Simulation summary

| Formula | Symmetry | Case | Theory | Remark | Result |
|---|---|---|---|---|---|
| W₈Nb₂Ta | C2/m, no. 12 | - | PBEsol | without LO-TO splitting | highest phonon wavenumber at q = 0 (without LO–TO splitting) 268 1/cm |
| NbO | Pm3̄m, no. 221 | Li dopant on a Nb site, 8.33% Li | r²SCAN | - | lattice parameter along the a axis 4.199 Å; doped-site bond distance d_avg, averaged over the 4 nearest neighbours 2.102 Å; volumetric strain based on volume per atom -1.388 % |
| Y4Ga2N | I4/mmm | (001) surface, 14.8 Å film | PBEsol | - | E_vac − E_F 2.86 eV |
| Sn₁₁Ba₄Ge | Imm2, no. 44 | - | PBEsol | - | calculated band-gap energy 0.00 eV |
| CrTi₄CN₄ | R3̄m, no. 166 | neutral C monovacancy, 40-atom cell, from the pure elements | r²SCAN | - | defect formation energy 1.31 eV |
| MnCa₂Br₆ | - | neutral Br monovacancy (next to 3 Ca) in a sheet, 27-atom cell | r²SCAN | doubtful | E_vac − E_CBM 3.12 eV |
| Zn₂Co₂Cr | I4/mmm, no. 139 | neutral H interstitial defect, 25-atom cell, from the pure elements | BEEF-vdW | doubtful: it includes the strain energy of another functional's geometry | defect formation energy 0.51 eV |
| GaZn₃Au₄Ca₂ | C222, no. 21 | Ag dopant on an Au site (site 3 of 3), 1 in 12 | MACE-MPA-0 (machine-learned potential) | - | ΔE_sub 0.84 eV |
| Hg₃Cd₃S₄Se₂ | P3m1, no. 156 | neutral Se monovacancy (next to 4 Hg), 36-atom cell, from the pure elements | PBEsol | - | defect formation energy 1.55 eV |
| TiHf2NbO8 | Cmmm | - | r²SCAN | - | atomic volume 12.0 Å3/atom |
| KAsSeO6 | P312 | (11-20) surface, 7.3 Å film | HSE06 | - | E_vac − E_CBM 4.18 eV |
| LaPt6Ge3Si | P-6m2 | neutral Pt vacancy (4-fold site), 33-atom cell | PBEsol | - | DOS near E_F (about ±0.4 eV) 0.397 states/eV per atom |
| Ti6C5 | C2/m | (110) surface, 8.7 Å film | PBEsol | - | E_vac − E_F 2.78 eV |
| Hf4NbC5 | I4/m | (100) surface, 14.5 Å film | PBEsol | - | DOS near E_F (about ±0.2 eV) 0.225 states/eV per atom |
| Zn₂Ni₂SrBaGe₄ | C222, no. 21 | - | LDA | - | atomic volume 18.4 Å3/atom |
| Ni₄PtCo | Cmmm, no. 65 | - | r²SCAN | - | bulk modulus B 219 GPa |
| MoW₃ | I4/mmm, no. 139 | neutral Mo monovacancy, 32-atom cell, W-rich | PET-MAD-S 1.6 (machine-learned potential) | - | defect formation energy 3.43 eV |
| Cu₃Ag₇ | P4mm, no. 99 | - | EAM (force field) | - | lowest zone-centre optic mode frequency (negative when imaginary) 38.99 1/cm |
| LaRh4In6 | I-42m | (100) surface, 10.3 Å film | BEEF-vdW | doubtful: it includes the strain energy of another functional's geometry | E_surf 1.24 J m-2 |
| rock-salt TaC | Fm-3m | neutral C vacancy, 32-atom cell, C-rich | MACE-MPA-0 (machine-learned potential) | - | defect formation energy 0.23 eV |
| Ba4ZrTa2RuO12 | R-3m | - | PBEsol | - | highest phonon frequency at q = 0 for the cell used in the calculation 839.0 1/cm |
| Zn₂Ag₂TeO₆(010) surface | C2/m, no. 12 | 13.8 Å film | PBEsol | - | E_vac − E_VBM 5.11 eV |
| LiNa₃B₄C₄ | P6̄m2, no. 187 | - | GAM | doubtful: the gap is so narrow that the bands may be inverted | electron effective mass 0.30 m_e |
| Pt₅Ti₅Ge₃Si₂ | Imm2, no. 44 | neutral Pt monovacancy (site 2 of 3), 30-atom cell, from the pure elements | PBEsol | - | defect formation energy 3.35 eV |